Calculated properties

1. triclinic GdCuHg10Se4S8 (space group P1, #1): r²SCAN+rVV10 cell volume per atom 26 Å³ per atom
2. tetragonal AcAl2 (space group I41/amd, #141): r²SCAN ΔE_f -0.4 eV/atom
3. hexagonal W12C12H (space group P-6m2, #187): r²SCAN computed band gap 0.0 eV
4. tetragonal HgSnAs2 (space group I-42d, #122), (100) face: RPBE (remark: relaxed again to a volume 9% larger than its try's) energy of hydrogen adsorption with the revised Perdew–Burke–Ernzerhof (RPBE) functional 0.18 eV
5. Rb2NaRuBr6 (space group I4/m): r²SCAN+rVV10 bulk modulus B_0 24 GPa
6. Pt4Si7 (space group Pnma): r²SCAN cell volume per atom 16 Å³ per atom
7. triclinic Cs3Ta2As4O12Cl (space group P-1, #2): evGW0 from r²SCAN smallest direct gap from eigenvalue self-consistent GW0 5.71 eV
8. Fe4CoAl (space group P4/mmm), (101) surface: r²SCAN vacuum work function 4.1 eV
9. cubic Ag3ReO4Se (space group P213, #198): r²SCAN ΔE_f -0.9 eV/atom
10. Pt8Be (space group I4/mmm), compare: mixture: BEEF-vdW formation energy calculated with the BEEF-vdW functional -0.112 eV/atom, standard deviation σ_BEEF of the formation energy E_f 0.049 eV/atom, ensemble uncertainty of the reaction energy for formation from the competing phases 24 meV atom⁻¹, fraction of ensemble samples in which its formation from the competing phases is energetically favourable 0.00 %
11. monoclinic GeV2MoO10 (space group P21, #4): r²SCAN+U mass per unit volume 3.51 g/cm3, signed distance to the hull of all other phases (positive above) 23 meV atom⁻¹
12. triclinic SrHf15O31 (space group P1, #1): r²SCAN computed band gap 3.7 eV
13. Cu3Mn2Ta2O12 (space group Pn-3): r²SCAN+U mass per unit volume 7.19 g/cm3
14. monoclinic gallium oxide, (100) face: the study of adsorption in HSE06+D4 (starting from r²SCAN's structures) H2O adsorption energy (HSE06+D4) -0.65 eV, NH3 adsorption energy (HSE06+D4) -0.88 eV, ΔE_ad(H2O) − ΔE_ad(NH3) from D4-corrected HSE06 0.23 eV
15. triclinic NaY11Zr3TcO24 (space group P1, #1): HSE computed band gap 2.2 eV
16. orthorhombic LiMg2AlV4O8 (space group C222, #21): r²SCAN+U mass per unit volume 4.54 g/cm3